First-principles data

Within optB88-vdW//rev-vdW-DF2, AlH2Cl adsorbed on Al/Cu-terminated η2-CuAl(001) (axes b < c < a) (remark: the same calculation in rev-vdW-DF2 missed its lab check on binding energies) is found to have a harmonic free energy of adsorption at 10 Pa (200 °C) of -0.83 eV, a harmonic free energy of adsorption at 10 Pa (300 °C) of -0.58 eV and a harmonic free energy of adsorption at 10 Pa (400 °C) of -0.33 eV.

Within RPBE//rev-vdW-DF2, Al(N(CH3)2)2Cl adsorbed on Al/Cu-terminated θ-CuAl2(101) (remark: the same calculation in rev-vdW-DF2 missed its lab check on binding energies) is found to have a harmonic free energy of adsorption at 10 Pa (200 °C) of 0.66 eV, a harmonic free energy of adsorption at 10 Pa (300 °C) of 0.98 eV and a harmonic free energy of adsorption at 10 Pa (400 °C) of 1.29 eV.

AlH2Cl/NiAl(100) (Al-terminated) was studied in rev-vdW-DF2 (remark: this method missed its lab check on binding energies), where its harmonic free energy of adsorption at 10 Pa (200 °C) equals -1.39 eV, its harmonic free energy of adsorption at 10 Pa (300 °C) equals -1.14 eV and its harmonic free energy of adsorption at 10 Pa (400 °C) equals -0.89 eV.

Within optB88-vdW//rev-vdW-DF2, AlBr2I adsorbed on Al-terminated D023-ZrAl3(110) (remark: the same calculation in rev-vdW-DF2 missed its lab check on binding energies) is found to have a harmonic free energy of adsorption at 10 Pa (200 °C) of -1.08 eV, a harmonic free energy of adsorption at 10 Pa (300 °C) of -0.81 eV and a harmonic free energy of adsorption at 10 Pa (400 °C) of -0.55 eV.

Within rev-vdW-DF2, SiCl3N(CH3)2/HfSi(210) (Si termination, lattice parameters b < c < a) (remark: this method missed its lab check on binding energies) is found to have a harmonic free energy of adsorption at 10 Pa (200 °C) of 0.53 eV, a harmonic free energy of adsorption at 10 Pa (300 °C) of 0.82 eV and a harmonic free energy of adsorption at 10 Pa (400 °C) of 1.10 eV.